Simulation summary

| Crystal | Space group | System | Functional | Remark | Result |
|---|---|---|---|---|---|
| ScHfRhCo(110) surface | F$\bar{4}$3m, cubic | 8.9 Å film | HISS | - | density of states within about 0.2 eV of the Fermi energy 0.394 states/eV per atom; spin polarization near the Fermi level 3.12 %; largest local spin magnetic moment μ$_{spin}$ 1.768 Bohr magnetons |
| SrNi$_4$In$_2$(101) surface | I4/mcm, tetragonal | 13.8 Å film | BEEF-vdW | - | density of states within about 0.2 eV of the Fermi energy 0.840 states/eV per atom |
| YbHg(110) surface | Pm$\bar{3}$m, cubic | 7.8 Å film | GGA-PBEsol | doubtful | density of states within about 0.2 eV of the Fermi energy 1.993 states/eV per atom |
| PtCu$_3$(100) surface | I4/mmm, tetragonal | 7.4 Å film | rev-vdW-DF2 | - | density of states within about 0.2 eV of the Fermi energy 0.362 states/eV per atom |
| FeRh$_5$Pt$_4$(101) surface | P4/mmm, tetragonal | 10.7 Å film | GGA-PBEsol | not the ground state | density of states within about 0.2 eV of the Fermi energy 1.651 states/eV per atom; spin polarization near the Fermi level 4.01 %; largest local spin magnetic moment μ$_{spin}$ 2.856 Bohr magnetons |
| SrCa$_5$Zn$_6$(010) surface | Cmmm, orthorhombic | 7.8 Å film | rev-vdW-DF2 | - | density of states within about 0.2 eV of the Fermi energy 0.900 states/eV per atom |
| TiTa$_2$Ge$_2$(100) surface | P4/mbm, tetragonal | 13.4 Å film | v2-sregTM | - | density of states within about 0.2 eV of the Fermi energy 0.617 states/eV per atom |
| InAl$_8$ | I4/mmm, tetragonal | - | MS1 | - | density of states within about 0.2 eV of the Fermi energy 0.422 states/eV per atom |
| Pd$_3$Te$_2$ | Ibam, orthorhombic | - | r²SCAN+SOC | - | density of states within about 0.2 eV of the Fermi energy 0.578 states/eV per atom |
| SrHg$_2$In$_2$ | I4/mmm, tetragonal | - | r²SCAN | - | density of states within about 0.2 eV of the Fermi energy 0.353 states/eV per atom |
| Pt$_8$Ni(100) surface | I4/mmm, tetragonal | 12.3 Å film | r²SCAN | - | density of states within about 0.2 eV of the Fermi energy 1.324 states/eV per atom; spin polarization near the Fermi level -21.41 %; largest local spin magnetic moment μ$_{spin}$ 1.188 Bohr magnetons |
| NbV$_2$Mo(110) surface | P4/mmm, tetragonal | 6.5 Å film | GGA-PBEsol | - | density of states within about 0.2 eV of the Fermi energy 1.356 states/eV per atom |